Calculated properties

| compound | case | functional | remark | result |
|---|---|---|---|---|
| the reaction Ru(PhEt)(chd)* → Ru(chd)* + PhEt* on Ru(0001) precovered with 7.5 O per nm² | 1.59 nm² cell, PhEt: ethylbenzene, chd: 1,3-cyclohexadiene | r2SCAN+rVV10//rev-vdW-DF2 | the same calculation in rev-vdW-DF2 missed its lab check on clean surfaces' barriers; any barrier to entering the layer is left out | transition-state energy relative to the gas-phase reactant -0.13 eV |
| CH₃CH(CH₃)OH* → CH₃CH(CH₂)OH* + H* on Cp-precovered Mo(110) (2.3 Cp/nm²) | 1.75 nm² cell | rev-vdW-DF2 | this method missed its lab check on clean surfaces' barriers; any barrier to entering the layer is left out | transition-state energy relative to the gas-phase reactant -0.07 eV |
| reaction Ir(C2H4)2(Cp)* → Ir(C2H4)2* + (Cp)* on Ir(211) precovered with 5.5 H per nm² | 1.82 nm² cell | RPBE//rev-vdW-DF2 | the barrier may be far too high, as the path may not begin at the reactant's lowest pose | transition-state energy relative to the gas-phase reactant 1.35 eV |
| the reaction Rh(Me-amd)(CO)2* → Rh(Me-amd)(CO)* + CO* on Rh(111) precovered with 5.1 C2H5 per nm² | 1.57 nm² cell, Me-amd: N,N'-dimethylacetamidinate | rev-vdW-DF2 | this method missed its lab check on clean surfaces' barriers; any barrier to entering the layer is left out | transition-state energy relative to the gas-phase reactant -1.50 eV |
| reaction Cu(P(CH3)3)(acac)* → Cu(P(CH3)3)* + acac* on Al-terminated θ-CuAl2(001) precovered with 8.2 O per nm² | 1.83 nm² cell, acac: acetylacetonate | optB88-vdW//rev-vdW-DF2 | the same calculation in rev-vdW-DF2 missed its lab check on clean surfaces' barriers; the layer has a lower arrangement that the search missed; the saddle has no imaginary mode on a rigid slab; the surface itself rearranges; counts from the reactant's rearranged layer; the search may have missed a lower arrangement of the layer; any barrier to entering the layer is left out; the saddle is mainly another motion than the bond's breaking | transition-state energy relative to the gas-phase reactant -3.76 eV |
| the reaction AlH3(N(CH3)3)* → AlH3* + N(CH3)3* on Al/Co-terminated CoAl(110) precovered with 17.6 Co per nm² | 0.91 nm² cell | rev-vdW-DF2 | this method missed its lab check on clean surfaces' barriers; the barrier may be far too high, as the path may not begin at the reactant's lowest pose; the path may rise further; only an estimate, as no saddle converged; further bonds break past the saddle | transition-state energy relative to the gas-phase reactant 0.39 eV |
| reaction Al(CH₃CH(CH₂)CH₃)2(Cp)* → Al(CH₃CH(CH₂)CH₃)(Cp)* + CH₃CH(CH₂)CH₃* on Al-terminated NiAl(100) | - | optB88-vdW//rev-vdW-DF2 | the same calculation in rev-vdW-DF2 missed its lab check | transition-state energy relative to the gas-phase reactant -2.26 eV |
| the reaction Co(Me-amd)2* → Co(CH3NC(CH3)NCH2)(Me-amd)* + H* on Co/Si-terminated CoSi(100) precovered with 3.8 I per nm² | 1.56 nm² cell, Me-amd: N,N'-dimethylacetamidinate | rev-vdW-DF2 | this method missed its lab check on clean surfaces' barriers; the barrier may be far too high, as the path may not begin at the reactant's lowest pose; the search may have missed a lower arrangement of the layer; any barrier to entering the layer is left out | transition-state energy relative to the gas-phase reactant -2.75 eV |
| scission of SiH₃CH₃* into CH₃* and SiH₃* on Si-terminated MoSi₂ (112) in its tetragonal form, precovered with 19.4 Mo atoms per nm² | 1.24 nm² cell | RPBE//rev-vdW-DF2 | - | transition-state energy relative to the gas-phase reactant -0.81 eV |
| the reaction Si2H6* → SiH3SiH2* + H* on Si-terminated tetragonal WSi2(112) precovered with 9.6 CO per nm² | 1.24 nm² cell | optB88-vdW//rev-vdW-DF2 | the same calculation in rev-vdW-DF2 missed its lab check on clean surfaces' barriers; the layer has a lower arrangement that the search missed; the surface itself rearranges; counts from the reactant's rearranged layer; the search may have missed a lower arrangement of the layer; may include a further rebuilding of the surface; the layer is metastable; the top lies below the separated reactants or products | transition-state energy relative to the gas-phase reactant 0.46 eV; ΔΔE_TS (covered − clean, each vs. gas phase) 0.54 eV |
| elementary step SiH₃N(CH₃)₂* → SiH₂N(CH₃)₂* + H* on the Si termination of TaSi₂(101̄2) at 17.7 nm⁻² Ta precoverage | 1.53 nm² cell | rev-vdW-DF2 | this method missed its lab check on clean surfaces' barriers; the layer has a lower arrangement that the search missed | transition-state energy relative to the gas-phase reactant -3.42 eV |
| bond cleavage in TiF₄* giving TiF₃* + F* on Si-terminated C54-TiSi₂(111) after preadsorption of 10.3 Cl atoms nm⁻² | 1.36 nm² cell | rev-vdW-DF2 | this method missed its lab check on clean surfaces' barriers; the surface itself rearranges; counts from the reactant's rearranged layer; the top may be too high, as its layer is in a higher form than the reactant's; may include a further rebuilding of the surface; a lower path, on which other bonds change too, may exist; only an estimate, as no saddle converged | transition-state energy relative to the gas-phase reactant 2.16 eV; ΔΔE_TS (covered − clean, each vs. gas phase) 2.21 eV |
| elimination of one N(CH₃)₂ ligand from surface-bound Al(N(CH₃)₂)2(ethylcyclopentadienyl), leaving Al(N(CH₃)₂)(ethylcyclopentadienyl)* and N(CH₃)₂* on the Al/Ru-terminated (110) face of RuAl | - | r2SCAN+rVV10//rev-vdW-DF2 | the same calculation in rev-vdW-DF2 missed its lab check; the slab's lower magnetic state isn't used | transition-state energy relative to the gas-phase reactant -3.23 eV |
| reaction Pt(CH3)3(Cp)* → Pt(cyclo[CCHCHCHCH])(CH3)3* + H* on Si-terminated PtSi(011) (axes b < a < c) precovered with 5.7 Cl per nm² | 1.58 nm² cell | RPBE//rev-vdW-DF2 | the surface itself rearranges; the layer rearranges into a higher form than its reference, and a lower one may exist | transition-state energy relative to the gas-phase reactant 2.78 eV |